Calculated properties

TiGe2(111) (Fddd)/ZnCl2(100) (Pna21) interface; r²SCAN+rVV10 (remark: this method failed a lab check: work of separation); separation work 0.50 J m-2
Pd13Te3(100) (Fd-3m)/ScN(100) (Fm-3m) interface; r²SCAN+rVV10 (remark: this method failed a lab check: work of separation); separation work 2.34 J m-2
Bi(0001) (R-3m)/KSmS2(10-11) (R-3m) interface; r²SCAN+rVV10 (remark: this method failed a lab check: work of separation); separation work 0.28 J m-2
V(110) on MgO(001) (rock salt structure); r²SCAN+rVV10 (remark: this method failed a lab check: a work of adhesion's change between two substrates); ideal work of separation (W_sep) 1.14 J m-2; W_adh (upper limit 2 × metal surface energy) 1.14 J m-2; wetting angle 128 °
BaTiO3(100) (Amm2)/LaOF(001) (P4/nmm) interface; r²SCAN+rVV10; separation work 2.05 J m-2; minimum distance across the interface d_min 1.91 Å; dipole-induced potential shift at the interface -1.08 eV
W(110) (Im-3m)/GaP(110) (F-43m) interface; r²SCAN+rVV10 (remark: this method failed a lab check: work of separation); separation work 3.08 J m-2
Au(001) in contact with NbC(110) (rock salt type); r²SCAN+rVV10; ideal work of separation (W_sep) 2.72 J m-2; W_adh (upper limit 2 × metal surface energy) 2.72 J m-2; wetting angle 18 °; film–substrate separation 2.14 Å
Pm-3m HoTl(110) on P42/mnm SnO2(100); r²SCAN+rVV10 (remark: this method failed a lab check: work of separation); separation work 2.95 J m-2
RuAl(110) in contact with PdCoO2(01−12) (delafossite type); r²SCAN+rVV10 (remark: this method failed its lab check); ideal work of separation (W_sep) 2.76 J m-2; W_adh (upper limit 2 × metal surface energy) 2.76 J m-2; wetting angle 89 °
Im-3m Cs(110) on F-43m BP(110); r²SCAN+rVV10 (remark: this method failed a lab check: work of separation); separation work 0.91 J m-2
Re(0001) in contact with Nb2O5(111) (B-type pentoxide type); r²SCAN+rVV10 (remark: this method failed a lab check: a work of adhesion's change between two substrates); ideal work of separation (W_sep) 1.50 J m-2; W_adh (upper limit 2 × metal surface energy) 1.50 J m-2; wetting angle 122 °
Pnma ZrGe(001) on P-6m2 TaN(10-11); r²SCAN+rVV10; separation work 3.47 J m-2; minimum distance across the interface d_min 2.40 Å; contact potential Vc -0.49 eV